Within r2SCAN+rVV10, Ti3Ta2NbMn3Ru3 in #35 is found to have a formation energy of -0.4 eV/atom.
Within DFT (PBEsol), Sc2HfIr2 in #164 is found to have a formation energy of -0.8 eV/atom.
Within SevenNet-0 (machine-learned potential), Hf4ZnAlN2 in #187 is found to have a formation energy of -1.1 eV/atom.
Within DFT (PBEsol), Ga3AlN2P2 in #160 is found to have a formation energy of -0.3 eV/atom.
Within hybrid DFT (HSE06), Sr2CN2F2 in #164 is found to have a formation energy of -2.2 eV/atom.
Within RPA@r2SCAN, CaZn2TeO6 in #146 is found to have a formation energy of -1.9 eV/atom.
Within DFT (PBEsol), NbAuB in #189 is found to have a formation energy of 0.0 eV/atom.
Ti4CuC2Sb in #187 was studied in DFT (PBEsol), where its formation energy equals -0.6 eV/atom.
YNi2Ga in #194 was studied in DFT (PBEsol), where its formation energy equals -0.6 eV/atom.
Within DFT (LDA), Sn5SSe3Te in #160 is found to have a formation energy of -0.5 eV/atom.
Within SG4, In2Sn in C2/m is found to have a formation energy of 0.0 eV/atom.
Within PET-OMat-S (machine-learned potential), AuCu4 in I4/m is found to have a formation energy of 0.0 eV/atom.
ZrSe2I2 in #12 was studied in vdW-DF2, where its formation energy equals -1.0 eV/atom.
Cu2GeSe2Te in #44 was studied in optB88-vdW, where its formation energy equals -0.2 eV/atom.
Pb3CdS4 in #47 was studied in AM05, where its formation energy equals -0.5 eV/atom.
Ti2RuMoN2 in #44 was studied in hybrid DFT (HSE06), where its formation energy equals -0.9 eV/atom.
MgCd2Zn2O5 in Imm2 was studied in DFT (r2SCAN), where its formation energy equals -1.7 eV/atom.
Within PBEsol+D3(BJ), K2O (potassium monoxide) in #136 is found to have a formation energy of -1.2 eV/atom. Experiment gives K2O (cubic, Fm-3m) a formation enthalpy of -363 kJ/mol.
BaLa2Ag in #99 was studied in PET-MAD-S 1.6 (machine-learned potential), where its formation energy equals -0.1 eV/atom.
Ta3V3Se4 in #38 was studied in vdW-DF3-opt1, where its formation energy equals -0.5 eV/atom.
NiCuZnAl in #99 was studied in DFT (LDA) (remark: doubtful: it includes the strain energy of another functional's geometry), where its formation energy equals -0.3 eV/atom.
Within rVV10, Ba2IrNi in #160 is found to have a formation energy of -0.2 eV/atom.
Within SCAN, ZrNbTi2N4 in #25 (remark: doubtful: it includes the strain energy of another functional's geometry) is found to have a formation energy of -1.7 eV/atom.
TaMoRu3Co3 in P4mm was studied in rSCAN, where its formation energy equals 0.0 eV/atom.